Computed values

* FePdCu2 (P4mm), +2% uniaxial strain along [100]: PBEsol+SOC density of electronic states g(E) within roughly 0.2 eV on either side of the Fermi level 0.648 states/eV per atom, largest atomic spin magnetic moment 2.807 μ_B, largest absolute orbital contribution to an atom's magnetic moment 0.079 μ_B
* TiZrVSe6 (R3), on the lattice of TiZrSnSe6: r2SCAN+rVV10 calculated E_gap 0.00 eV
* Zn2SeTe (P3m1): PET-MAD-S 1.6 (machine-learned potential) (remark: without LO-TO splitting) top zone-centre optical mode 234 cm⁻¹
* B2CSe (I-42d): HLE16 orientationally averaged effective hole mass (harmonic average) 0.364 m₀
* Sr2TeI2 (P-3m1): optB88-vdW volume 42.2 A^3/atom
* Mg4AsSe2Cl (I4/mmm): r2SCAN+rVV10 m_e* 0.34 m₀
* CrPdFeNi3 (R3m): GGA-PBEsol (remark: not the ground state) volume 11.9 A^3/atom
* wurtzite AlAs (P6_3mc), -1.2% uniaxial strain along [0001]: GFN1-xTB (tight binding) energy relative to the unstrained structure 1.147 meV per atom, uniaxial stress (tension positive) -1.414 GPa
* BaPtTe (I4_1md): PET-OMat-S (machine-learned potential) volume 29.9 A^3/atom
* NiCu3 (C2/m): LDA density of electronic states g(E) within roughly 0.4 eV on either side of the Fermi level 0.579 states/eV per atom, largest atomic spin magnetic moment 0.000 μ_B
* Al2S2ClBr (Cm), +1.2% biaxial strain in the (010) plane: HSE06+D3 unit-cell edge length a 14.30 Å, b 3.667 Å, lattice parameter c 6.817 Å, theoretical density 2.372 g/cm^3, avg. NN distance r_NN 2.206 Å, shortest center-to-vertex distance in the Br coordination polyhedron 2.242 Å
* Sc2HfN (Immm): WC density of electronic states g(E) within roughly 0.2 eV on either side of the Fermi level 0.832 states/eV per atom, ⟨v_F⟩ 2.750 10⁵ m/s
* ZrNiGe2 (P4/nmm): HSE06 (remark: without LO-TO splitting) top zone-centre optical mode 269 cm⁻¹
* BaFe2PAs (I4mm), +0.75% uniaxial strain along [100]: WC density of electronic states g(E) within roughly 0.2 eV on either side of the Fermi level 0.583 states/eV per atom
* ordered Sc0.5In0.5N (Pmma): HSE06 calculated direct gap E_g,dir 2.146 eV
* ordered In2Se2.5S0.5 (Cm), +2.4% uniaxial strain along [010]: rVV10 calculated E_gap 0.15 eV
* InAl3AsSb3 (R3m): r2SCAN+rVV10 volume 28.9 A^3/atom
* ZrCuSn (P6_3mc): MGGAC density of electronic states g(E) within roughly 0.2 eV on either side of the Fermi level 0.360 states/eV per atom
* Au3Cd (Pm-3m): WC density of electronic states g(E) within roughly 0.2 eV on either side of the Fermi level 0.319 states/eV per atom
* ordered Sn0.75Si0.25O2 (Cmmm): r²SCAN volume 11.0 A^3/atom
* Ir2Cu2Pt (C2/m): r²SCAN frequency of the lowest Γ-point optical mode (negative values denote imaginary frequencies) 46.85 cm⁻¹
* Pt3Rh (Pm-3m), at 4 GPa: r²SCAN volume 14.7 A^3/atom
* HfTa3Nb2C3 (P3m1): HSE06 calculated E_gap 0.00 eV
* CdMg2Zn2STe4 (Cm): r²SCAN orientationally averaged effective hole mass (harmonic average) 0.500 m₀, max. Γ phonon freq. (computed cell) 334.9 cm⁻¹, formation energy referenced to the Imm2 phases of CdZn4STe4 and CdMg4STe4 10.22 meV per atom
* Ti2Mo2S5Te3 (P3m1): rVV10 heat of formation -0.80 eV/atom
* Na2CdSiSe2Te2 (C2): SevenNet-0+D3(BJ) (machine-learned potential) G_Hill 6.48 GPa, E_Hill 17.84 GPa, isotropic Poisson ratio (VRH) 0.377, v_L (polycrystal) 2.668 km/s, S-wave velocity of the polycrystalline material 1.185 km/s, elastic Debye temperature θ_D 132.8 K
* RbHgGaF6 (P312): SevenNet-0 (machine-learned potential) volume 19.1 A^3/atom
* MgSn2Se3 (P-3m1): SCAN+rVV10 heat of formation -0.67 eV/atom
* Ni2MoWGe4Si4 (C222), on the lattice of Ti2MoWGe4Si4: r²SCAN (remark: doubtful: the cells may differ in a second way, such as a distortion that only some of them made, so their differences needn't come from the stated change) avg. NN distance r_NN 2.459 Å, avg. NN distance at the Ni site (14 neighbors) 2.885 Å
* SrPtTeO6 (P312): GGA-PBEsol orientationally averaged effective hole mass (harmonic average) 2.651 m₀, G_Hill 45.95 GPa, E_Hill 120.2 GPa, C11 218.7 GPa, C12 114.0 GPa
* PtAgCu (P3m1): rMS-RPBEl volume 14.5 A^3/atom
* HfNb2Si6 (C222): PET-OMat-S (machine-learned potential) bulk modulus B_0 160 GPa